First-principles data

## silver copper indium selenide AgCuIn2Se4 (I-4, No. 82)
DFT-LDA results
V/N: 25.1 Å3/atom

## RbBaF3 (R3c)
r2SCAN meta-GGA results
V/N: 23.5 Å3/atom

## KNaIn2I3Br (Pm, No. 6)
DFT (PBEsol) results
V/N: 37.8 Å3/atom

## strontium copper germanide SrCu2Ge2 (I4/mmm, No. 139)
r2SCAN meta-GGA results
calculated band gap E_g: 0.00 eV

## Co2AlSi2 (P-3m1)
HSE06 hybrid DFT results
DOS within ~0.2 eV of E_F: 0.221 states/eV per atom

## CdI2-type hafnium disulphide, [11-20] axis strained uniaxially by -1.5%
QSGW results
calculated lowest direct bandgap: 3.126 eV

## HfSnGe2O8 (Cmm2, No. 35)
PET-MAD-S 1.6 (machine-learned potential) results
lowest zone-center optical phonon frequency (negative if imaginary): 100.1 cm-1
lattice thermal conductivity at 300 K, averaged over x, y and z: 15.68 W/m·K
Tr(κ_L)/3 at 300 K with zero isotopic mass variance: 15.99 W/m·K

## KNaC2 (Pmmn)
DFT (PBEsol) results
E_f: 0.28 eV atom⁻¹

## Pt2Au intermetallic (Immm, No. 71)
PET-OMat-S (machine-learned potential) results
E_f: 0.07 eV atom⁻¹

## platinum indium phosphide Pt5InP (P4/mmm, No. 123)
r2SCAN meta-GGA results
lowest zone-center optical phonon frequency (negative if imaginary): 56.13 cm-1

## SrZnSb (C2/m)
r2SCAN meta-GGA results
electron effective mass m*: 0.36 m_0

## ordered Sn0.4Ge0.6 (R3m, No. 160)
DFT (PBEsol) results
remark: without LO-TO splitting
highest-frequency Γ mode without LO–TO splitting: 260 cm-1

## MgTiCuZn intermetallic (F-43m, No. 216)
DFT (PBEsol) results
remark: without LO-TO splitting
highest-frequency Γ mode without LO–TO splitting: 293 cm-1

## SnPbGeSi (I212121, No. 24)
r2SCAN meta-GGA results
calculated density: 6.106 g/cm³
average nearest-neighbor distance: 2.566 Å
cell parameter a: 6.163 Å
b lattice parameter: 6.167 Å
c-axis lattice parameter: 12.21 Å
average distance from Sn to its 4 nearest neighbors: 2.732 Å

## strontium palladium fluoride SrPdF6 (Fm-3m, No. 225)
DFT-LDA results
remark: doubtful
electron effective mass m*: 1.44 m_0

## Mg3ZnSe4 (Amm2), -2% biaxial strain in the (010) plane
r2SCAN meta-GGA results
V/N: 26.0 Å3/atom

## ZrTiCoPd intermetallic (P4mm, No. 99)
HSE06 hybrid DFT results
DOS within ~0.4 eV of E_F: 0.585 states/eV per atom

## magnesium lead zinc selenide MgPbZnSe3 (P3m1, No. 156), constrained to the MgHgZnSe3 lattice
r2SCAN meta-GGA results
calculated lowest direct bandgap: 1.492 eV

## α-bismuth, under uniaxial strain of +3% in the [1-100] direction, other dimensions fixed
r2SCAN meta-GGA results
lowest zone-center optical phonon frequency (negative if imaginary): 83.03 cm-1

## Ba4SbICl4 (Cm)
HSE06 hybrid DFT results
E_f: -2.29 eV atom⁻¹

## Cs2SrMnBr6 (Fm-3m)
DFT (PBEsol) results
E_f: -1.72 eV atom⁻¹

## Cs2KRbAu4Se4 (Imm2, No. 44), under uniaxial strain of +2% in the [100] direction, other dimensions fixed
r2SCAN meta-GGA results
energy relative to the unstrained structure: 1.475 meV atom⁻¹
σ (uniaxial, tension positive): 0.661 GPa

## iridium monoboride (I41md, No. 109)
BEEF-vdW results
ρ × λ parallel to the c axis: 13.34 10⁻¹⁶ Ω m²

## SrNiLiGa intermetallic (R3m, No. 160)
PET-OMat-S (machine-learned potential) results
remark: without LO-TO splitting
highest-frequency Γ mode without LO–TO splitting: 400 cm-1